{"compound": "Ir8Co", "space_group": "I4/mmm", "system": "(1 1 0) facet, 11.4 Å slab", "method": "CHGNet 0.3.0 (machine-learned potential)", "surface energy [J/m²]": 1.95}
{"compound": "CaCu2Si", "space_group": "P63/mmc", "method": "r2SCAN+rVV10", "volume [Å³ per atom]": 17.5}
{"compound": "Cu3NiSe4", "space_group": "P-43m", "method": "AM05", "computed band gap [eV]": 0.00}
{"compound": "InSbF6", "space_group": "C2/m", "system": "Ti_In center, 1-in-4 replacement", "method": "PBE0", "remark": "doubtful: it relaxed to a cell whose proportions differ from the given one's by over 8%", "computed widest gap near the Fermi level [eV]": 3.061, "computed gap between filled and empty levels [eV]": 3.061, "net spin moment of the cell [μB]": 1, "largest spin moment on one atom [μB]": 0.773}
{"compound": "V5Al4", "space_group": "I4/mmm", "system": "(1 1 0) facet, 6.1 Å slab", "method": "DFT-PBEsol", "computed band gap [eV]": 0.00}
{"compound": "Au2InSn", "system": "(100) surface slab, ~8 Å thick ({11-20} of the parent hexagonal lattice)", "method": "rVV10", "work function [eV]": 4.58}
{"compound": "Ag3CuAl3", "space_group": "I4mm", "system": "(1 1 0) facet, 4.2 Å slab", "method": "DFT-HSE06", "work function [eV]": 4.14}
{"compound": "Sr4O3F2", "space_group": "C2/m", "system": "(1 1 0) facet, 10.2 Å slab", "method": "DFT-HSE06", "computed band gap [eV]": 2.98}